vdW-DF-C09 gives Pb substituting for In (4-fold site) in InGaS3 [P1] (1 in 6) (remark: doubtful: it includes the strain energy of another functional's geometry) a substitution energy of 1.48 eV. SevenNet-0 (machine-learned potential) predicts that Hf3TaW2N6 [P-6] has an elastic Debye temperature of 304.0 K. HSE03 predicts that the (10-10) face of wurtzite CdTe [P6_3mc, no. 186] (11.9-Å-thick slab) has an electron affinity of 3.72 eV. Experiment gives CdTe (zinc blende, F-43m) an electron affinity of 4.28 eV (300 K). PBE gives HfZrTi2N4 [I-4m2] a density of states within about 0.4 eV of the Fermi level of 0.411 states/eV per atom. HSE06 predicts that the (110) face of zinc-blende HgSe [F-43m, no. 216] (6.7-Å-thick slab) has a calculated band gap of 1.38 eV. As measured, bulk HgSe (F-43m) has a band gap of 0.0 eV (zero-gap material). HSE06@PBE gives the (0001) face of α-quartz GeO2 (11.3-Å-thick slab) a calculated smallest direct gap of 4.977 eV. In the lab, bulk GeO2 (hexagonal, quartz type, P3121) shows a band gap of 6.6 eV. PET-OMat-S (machine-learned potential) gives the (11-20) face of Al5 As4 P1 [R3m, no. 160] (8.0-Å-thick slab) a surface energy of 0.72 J/m². PBEsol gives the (11-20) face of Ir1 Ru1 [P-6m2, no. 187] (8.1-Å-thick slab) a work function of 4.86 eV.